First-principles data

[DFT-r2SCAN] Sr2CaGa2P4 (space group P1): lattice parameter along the a axis = 6.591 angstrom, b = 8.215 angstrom, unit cell dimension c = 8.257 angstrom, ρ_calc = 3.667 g cm⁻³, average nearest-neighbor distance = 2.575 angstrom, d_min(Ga–first shell) = 2.359 angstrom
[DFT-r2SCAN] In4Ga2N3As3 (space group P3m1), +2.25% biaxial strain in the (0001) plane: lattice parameter along the a axis = 3.879 angstrom, unit cell dimension c = 18.90 angstrom, ρ_calc = 5.837 g cm⁻³, average nearest-neighbor distance = 2.274 angstrom, d_min(As–first shell) = 2.403 angstrom, longest As–X distance (X = first-shell neighbor) = 2.669 angstrom
[DFT-r2SCAN] Rh5Pt4 (space group I4/mmm): lattice parameter along the a axis = 8.208 angstrom, unit cell dimension c = 3.863 angstrom, ρ_calc = 16.52 g cm⁻³, average nearest-neighbor distance = 2.703 angstrom, d_min(Rh–first shell) = 2.665 angstrom, longest Rh–X distance (X = first-shell neighbor) = 2.772 angstrom
[DFT-PBEsol] TeSe3O (space group P1), -1.5% biaxial strain parallel to (001): lattice parameter along the a axis = 3.999 angstrom, b = 6.147 angstrom, unit cell dimension c = 9.841 angstrom, ρ_calc = 5.398 g cm⁻³, average nearest-neighbor distance = 2.250 angstrom, d_min(Se–first shell) = 2.328 angstrom